orthorhombic MgFeF$_4$ (Cmmm, #65) was studied in GGA-PBE, where its maximum spin magnetic moment on a single atom equals 3.844 μB.